Calculated properties

Calculations on the aqueous cleavage of the In-O bond of In(OH)2(H2O)-OSn(OH)3 (a cluster model of an oxide of In, Ga, Zn or Sn, such as IGZO or ITO) by water (hydrolyzed in pure water, 3 more waters included explicitly) with PBE0-D3(BJ)/SMD//B3LYP-D4 (remark: this method missed its lab check; the change with temperature is unreliable; the metal has fewer neighbors than in many solids, so may react far more easily than its film; the metal may hold too few waters; ωB97M-V's barriers on metals are below measured ones; forms with a further bridge, which can be much lower, were left out) yield a log10 k (Eyring, per bond, k in s⁻¹, 80 °C, pure water) of 8.2 and a log10 k (Eyring, per bond, k in s⁻¹, 160 °C, pure water) of 8.7.